Calculated properties

Formula  Space group  Method  Remark  Net moment [μB/atom]
Pt5SnP  P4/mmm  r²SCAN  -  0.00
AlHF2  C2/c  r²SCAN+rVV10  -  0.00
MgBeTe2  I-42d  r²SCAN+rVV10  -  0.00
B3 V2  Cmcm, orthorhombic  r²SCAN  -  0.00
CoBe3Al2  P63/mmc  r²SCAN  -  0.00
Ca3 O13 Sb4  R3m, rhombohedral  r²SCAN  -  0.00
Cu2 P1 S3  C2/m, monoclinic  r²SCAN  -  0.00
Hg1 Ti1  P4/nmm, tetragonal  r²SCAN+rVV10  -  0.00
Ac1 Cu1 Si3  I4mm, tetragonal  r²SCAN  -  0.00
As1 Sb1 Se3  P2_1/c, monoclinic  r²SCAN+rVV10  -  0.00
Ni2 S2 Tl1  I4/mmm, tetragonal  r²SCAN  -  0.00
Be1 Te2 Tl2  P-4m2, tetragonal  r²SCAN+rVV10  -  0.00
K2CeO3  C2/m  r²SCAN  -  0.00
Ag3 Bi5 Br12  R3, rhombohedral  r²SCAN  -  0.00
Al1 C4 Y1 Zr4  R3m, rhombohedral  r²SCAN  -  0.00
Pr3Cu4Ge4  Immm  r²SCAN  4f moments left out  0.00
P1 Pd8  P4/nmm, tetragonal  r²SCAN  the magnetic order is undecided  0.07
Ga2 Se2 Te1  I4_1md, tetragonal  HSE06+D3  -  0.00
Mo1 P2  C2/m, monoclinic  r²SCAN  -  0.00
Br1 Ga1 Y1  P-3m1, trigonal  r²SCAN+rVV10  -  0.00
InMo3Se3  P63/m  r²SCAN+rVV10  -  0.00
CsLa6Bi3  I4/mmm  GGA-PBE  -  0.00
double perovskite Pb2MgTeO6  R-3, rhombohedral  r²SCAN  -  0.00
Ac1 N2 Zr1  P4/nmm, tetragonal  r²SCAN  -  0.00
Se7 Si3 Te3 Tl8  P1, triclinic  HSE06+D3  -  0.00
Al6 O12 Pt1 Sr4  I-43m, cubic  r²SCAN  -  0.00
Ca9 O11 Sr2  P-1, triclinic  r²SCAN  -  0.00
chalcopyrite CuGaS2  -  r²SCAN+rVV10  -  0.00
HfS2  P63mc  r²SCAN+D4  -  0.00
Bi1 S3 Tm1  R-3, rhombohedral  r²SCAN  4f moments left out  0.00
Al1 Cd1 F6 Li1  P-31c, trigonal  r²SCAN  -  0.00
Be3 N2  P6_3/mmc, hexagonal  r²SCAN+rVV10  -  0.00